Simulation summary

gas-phase protolysis Ni(CH2CHCH2)Cp + HBr → NiCpBr + CH3CHCH2 by transition-state theory with Eckart tunneling on r2SCAN-D4//ωB97X-D3(BJ) (remark: the same calculation in ωB97M-V missed its lab check on rates; needs a change of spin, so may be far slower; another path, which needs no crossing of spins, may set the rate) -> common logarithm of the limiting high-pressure second-order rate constant in cm³/(molecule·s) at 100 °C via the triplet pathway -23.3, common logarithm of the limiting high-pressure second-order rate constant in cm³/(molecule·s) at 200 °C via the triplet pathway -20.8, common logarithm of the limiting high-pressure second-order rate constant in cm³/(molecule·s) at 300 °C via the triplet pathway -19.2, common logarithm of the limiting high-pressure second-order rate constant in cm³/(molecule·s) at 400 °C via the triplet pathway -18.0
homogeneous gas reaction in which WOCl4 and In(CH3)3 swap ligands to yield WO(CH3)Cl3 and In(CH3)2Cl by transition-state theory with Eckart tunneling on r2SCAN-D4//ωB97X-D3(BJ) (remark: not checked against measurements; overstated, as the saddle lies below the reactants) -> decadic logarithm of the reaction rate constant in cm³ per molecule per second at 100 °C in the high-pressure limit -14.4, decadic logarithm of the reaction rate constant in cm³ per molecule per second at 200 °C in the high-pressure limit -14.8, decadic logarithm of the reaction rate constant in cm³ per molecule per second at 300 °C in the high-pressure limit -14.9, decadic logarithm of the reaction rate constant in cm³ per molecule per second at 400 °C in the high-pressure limit -15.1
gas-phase abstraction Cu(P(CH3)3)(acac) + O → Cu(CH3C(O)CHC(CH2)O)(P(CH3)3) + OH, acac: acetylacetonate by transition-state theory with Eckart tunneling on PBE0-D3(BJ)//ωB97X-D3(BJ) (remark: not checked against measurements; overstated, as the saddle lies below the reactants; the pair may be trapped as a complex) -> decadic logarithm of the reaction rate constant in cm³ per molecule per second at 100 °C in the high-pressure limit -9.2, decadic logarithm of the reaction rate constant in cm³ per molecule per second at 200 °C in the high-pressure limit -9.2, decadic logarithm of the reaction rate constant in cm³ per molecule per second at 300 °C in the high-pressure limit -9.3, decadic logarithm of the reaction rate constant in cm³ per molecule per second at 400 °C in the high-pressure limit -9.5
gas-phase insertion reaction of SiF2 with SiBr4 giving SiBr3SiBrF2 by transition-state theory with Eckart tunneling on CCSD(T)//ωB97X-D3(BJ) (remark: the same calculation in ωB97M-V missed its lab check on rates; may be far slower at low pressure; its basis overbinds saddles with such heavy atoms, so the barrier is probably too low) -> decadic logarithm of the reaction rate constant in cm³ per molecule per second at 100 °C in the high-pressure limit -24.1, decadic logarithm of the reaction rate constant in cm³ per molecule per second at 200 °C in the high-pressure limit -22.1, decadic logarithm of the reaction rate constant in cm³ per molecule per second at 300 °C in the high-pressure limit -20.7, decadic logarithm of the reaction rate constant in cm³ per molecule per second at 400 °C in the high-pressure limit -19.7